{"formula": "In5AlP4As2", "sg": "P3m1, trigonal", "case": "(0001) biaxial strain, ε = -3%", "xc": "AM05", "computed energy gap [eV]": 0.38}
{"formula": "CdCl2 (cadmium chloride)", "case": "two-dimensional crystal", "xc": "DFT (LDA)", "computed energy gap [eV]": 3.86}
{"formula": "Sc2S2Se", "sg": "I-4m2, tetragonal", "xc": "GW (G₀W₀@PBE)", "computed energy gap [eV]": 1.54}
{"formula": "h-boron nitride", "case": "at a pressure of 3 GPa", "xc": "PBE0", "computed energy gap [eV]": 5.16, "observed": "BN (h-BN, P63/mmc) at ambient pressure: band gap 6.1 eV"}